First-principles data

Task: estimate the r2SCAN result for ZrWGe (space group Pnma).
Answer: Zr 4d orbital occupancy per atom 3.1, occupied Zr 4d band center relative to the Fermi level -2.56 eV, W 5d orbital occupancy per atom 5.0, occupied W 5d band center relative to the Fermi level -2.85 eV, Ge 4s orbital occupancy per atom 1.3 and occupied Ge 4s band center relative to the Fermi level -9.99 eV

Q: What does r2SCAN give for As1 Ce2 N1 O1 (space group P3m1)?
A: The ab-plane effective electron mass is 11 mₑ and the c-axis electron effective mass is 5.5 mₑ.